Compound, Space group, Method, Bulk modulus B [GPa]
ScCo2BSi, #107, PET-OMat-S (machine-learned potential), 178
CaCdV2O7, #5, hybrid DFT (HSE06), 85
ordered Zn0.75Cd0.25S0.25Se0.5Te0.25, #6, Stillinger-Weber (force field), 72
NiSb2O6, #136, PET-OMat-S (machine-learned potential), 172